Calculated properties

We ran r2SCAN on tetragonal Mg-Rh-Bi compound Mg2RhBi (No. 123) and found that its Fermi-level DOS projected onto Rh 4d orbitals (per eV per Rh atom) is 0.40, its Fermi-level DOS projected onto Bi 6s orbitals (per eV per Bi atom) is 0.032 and its Fermi-level DOS projected onto Bi 6p orbitals (per eV per Bi atom) is 0.54.
When hexagonal La-Al-Bi compound LaAlBi2 (No. 191) is calculated with r2SCAN+rVV10, the Fermi-level DOS projected onto La 5d orbitals (per eV per La atom) is 0.13, the Fermi-level DOS projected onto La 4f orbitals (per eV per La atom) is 0.054, the Fermi-level DOS projected onto Al 3p orbitals (per eV per Al atom) is 0.22, the Fermi-level DOS projected onto Bi 6s orbitals (per eV per Bi atom) is 0.018 and the Fermi-level DOS projected onto Bi 6p orbitals (per eV per Bi atom) is 0.27.
We ran r2SCAN on monoclinic chromium uranium sulfide CrU2S6 (No. 14) and found that its Fermi-level DOS projected onto Cr 3d orbitals (per eV per Cr atom) is 0.12, its Fermi-level DOS projected onto U 6d orbitals (per eV per U atom) is 0.042, its Fermi-level DOS projected onto U 5f orbitals (per eV per U atom) is 1.25 and its Fermi-level DOS projected onto S 3p orbitals (per eV per S atom) is 0.13.
We ran r2SCAN on Pd15Sn4Te (P4/mmm) and found that its Fermi-level DOS projected onto Pd 4d orbitals (per eV per Pd atom) is 0.19, its Fermi-level DOS projected onto Sn 5s orbitals (per eV per Sn atom) is 0.027, its Fermi-level DOS projected onto Sn 5p orbitals (per eV per Sn atom) is 0.17, its Fermi-level DOS projected onto Te 5s orbitals (per eV per Te atom) is 0.051 and its Fermi-level DOS projected onto Te 5p orbitals (per eV per Te atom) is 0.82.
We ran r2SCAN on CeCo4B4-type DyRh4B4 and found that its Fermi-level DOS projected onto Dy 5d orbitals (per eV per Dy atom) is 0.57, its Fermi-level DOS projected onto Rh 4d orbitals (per eV per Rh atom) is 0.56 and its Fermi-level DOS projected onto B 2p orbitals (per eV per B atom) is 0.27.
We ran r2SCAN on orthorhombic Ba-In-Sn compound BaIn2Sn6 (No. 71) and found that its Fermi-level DOS projected onto Ba 5d orbitals (per eV per Ba atom) is 0.41, its Fermi-level DOS projected onto In 5s orbitals (per eV per In atom) is 0.15, its Fermi-level DOS projected onto In 5p orbitals (per eV per In atom) is 0.23, its Fermi-level DOS projected onto Sn 5s orbitals (per eV per Sn atom) is 0.096 and its Fermi-level DOS projected onto Sn 5p orbitals (per eV per Sn atom) is 0.33.
We ran r2SCAN on orthorhombic Ni-Cu compound Ni3Cu (No. 25) and found that its Fermi-level DOS projected onto Ni 3d orbitals (per eV per Ni atom) is 1.01 and its Fermi-level DOS projected onto Cu 3d orbitals (per eV per Cu atom) is 0.17.
We ran r2SCAN on orthorhombic Y-Ru-Pt compound Y6Ru5Pt (No. 71) and found that its Fermi-level DOS projected onto Y 4d orbitals (per eV per Y atom) is 0.36, its Fermi-level DOS projected onto Ru 4d orbitals (per eV per Ru atom) is 0.46 and its Fermi-level DOS projected onto Pt 5d orbitals (per eV per Pt atom) is 0.15.
We ran r2SCAN on tetragonal Ca-Ni-Rh-Ga compound CaNiRhGa2 (No. 119) and found that its Fermi-level DOS projected onto Ca 3d orbitals (per eV per Ca atom) is 0.33, its Fermi-level DOS projected onto Ni 3d orbitals (per eV per Ni atom) is 0.29, its Fermi-level DOS projected onto Rh 4d orbitals (per eV per Rh atom) is 0.38, its Fermi-level DOS projected onto Ga 4s orbitals (per eV per Ga atom) is 0.056 and its Fermi-level DOS projected onto Ga 4p orbitals (per eV per Ga atom) is 0.37.
When ScMn6As4 (P-6m2) is calculated with r2SCAN, the Fermi-level DOS projected onto Sc 3d orbitals (per eV per Sc atom) is 0.47, the Fermi-level DOS projected onto Mn 3d orbitals (per eV per Mn atom) is 0.55, the Fermi-level DOS projected onto As 4s orbitals (per eV per As atom) is 0.016 and the Fermi-level DOS projected onto As 4p orbitals (per eV per As atom) is 0.15.
When rhombohedral Rh-Pd-Cu compound RhPd2Cu (No. 160) is calculated with r2SCAN, the Fermi-level DOS projected onto Rh 4d orbitals (per eV per Rh atom) is 1.73, the Fermi-level DOS projected onto Pd 4d orbitals (per eV per Pd atom) is 0.90 and the Fermi-level DOS projected onto Cu 3d orbitals (per eV per Cu atom) is 0.27.
When orthorhombic potassium copper fluoride KCu3F9 (No. 38) is calculated with r2SCAN, the Fermi-level DOS projected onto Cu 3d orbitals (per eV per Cu atom) is 0.22 and the Fermi-level DOS projected onto F 2p orbitals (per eV per F atom) is 0.030.
When cubic Nb-Mn-Ru-Ir compound NbMnRuIr (No. 216) is calculated with r2SCAN, the Fermi-level DOS projected onto Nb 4d orbitals (per eV per Nb atom) is 0.18, the Fermi-level DOS projected onto Mn 3d orbitals (per eV per Mn atom) is 0.096, the Fermi-level DOS projected onto Ru 4d orbitals (per eV per Ru atom) is 0.11 and the Fermi-level DOS projected onto Ir 5d orbitals (per eV per Ir atom) is 0.078.
We ran r2SCAN on monoclinic barium tin germanide Ba2Sn2Ge (No. 12) and found that its Fermi-level DOS projected onto Ba 5d orbitals (per eV per Ba atom) is 0.45, its Fermi-level DOS projected onto Sn 5s orbitals (per eV per Sn atom) is 0.031, its Fermi-level DOS projected onto Sn 5p orbitals (per eV per Sn atom) is 0.36, its Fermi-level DOS projected onto Ge 4s orbitals (per eV per Ge atom) is 0.12 and its Fermi-level DOS projected onto Ge 4p orbitals (per eV per Ge atom) is 0.13.
When Hf3Pd2Si4 (C2/m) is calculated with r2SCAN, the Fermi-level DOS projected onto Hf 5d orbitals (per eV per Hf atom) is 0.70, the Fermi-level DOS projected onto Pd 4d orbitals (per eV per Pd atom) is 0.16 and the Fermi-level DOS projected onto Si 3p orbitals (per eV per Si atom) is 0.11.
When SrMg (C2/m) is calculated with r2SCAN, the Fermi-level DOS projected onto Sr 4d orbitals (per eV per Sr atom) is 0.89.
When rhombohedral Ba-Mg-In compound Ba3Mg2In7 (No. 166) is calculated with r2SCAN, the Fermi-level DOS projected onto Ba 5d orbitals (per eV per Ba atom) is 0.53, the Fermi-level DOS projected onto In 5s orbitals (per eV per In atom) is 0.076 and the Fermi-level DOS projected onto In 5p orbitals (per eV per In atom) is 0.39.
We ran r2SCAN on orthorhombic Zr-Nb-Ru compound ZrNb2Ru (No. 71) and found that its Fermi-level DOS projected onto Zr 4d orbitals (per eV per Zr atom) is 0.47, its Fermi-level DOS projected onto Nb 4d orbitals (per eV per Nb atom) is 0.50 and its Fermi-level DOS projected onto Ru 4d orbitals (per eV per Ru atom) is 0.22.
We ran r2SCAN on Mg2CuIn (I4/mmm) and found that its Fermi-level DOS projected onto Cu 3d orbitals (per eV per Cu atom) is 0.068, its Fermi-level DOS projected onto In 5s orbitals (per eV per In atom) is 0.090 and its Fermi-level DOS projected onto In 5p orbitals (per eV per In atom) is 0.46.
We ran r2SCAN on Ta2AlB (P63/mmc) and found that its Fermi-level DOS projected onto Ta 5d orbitals (per eV per Ta atom) is 0.39, its Fermi-level DOS projected onto Al 3p orbitals (per eV per Al atom) is 0.10 and its Fermi-level DOS projected onto B 2p orbitals (per eV per B atom) is 0.031.
We ran r2SCAN on orthorhombic tungsten iridium boride W2IrB2 (No. 71) and found that its Fermi-level DOS projected onto W 5d orbitals (per eV per W atom) is 0.55, its Fermi-level DOS projected onto Ir 5d orbitals (per eV per Ir atom) is 0.48 and its Fermi-level DOS projected onto B 2p orbitals (per eV per B atom) is 0.072.
When tetragonal Ni-In compound Ni3In (No. 139) is calculated with r2SCAN, the Fermi-level DOS projected onto Ni 3d orbitals (per eV per Ni atom) is 1.04, the Fermi-level DOS projected onto In 5s orbitals (per eV per In atom) is 0.032 and the Fermi-level DOS projected onto In 5p orbitals (per eV per In atom) is 0.20.
We ran r2SCAN on Nb2FeSi2 (Immm) and found that its Fermi-level DOS projected onto Nb 4d orbitals (per eV per Nb atom) is 0.57, its Fermi-level DOS projected onto Fe 3d orbitals (per eV per Fe atom) is 1.01 and its Fermi-level DOS projected onto Si 3p orbitals (per eV per Si atom) is 0.073.
When beta-brass (CuZn) is calculated with r2SCAN, the Fermi-level DOS projected onto Cu 3d orbitals (per eV per Cu atom) is 0.068 and the Fermi-level DOS projected onto Zn 3d orbitals (per eV per Zn atom) is 0.007.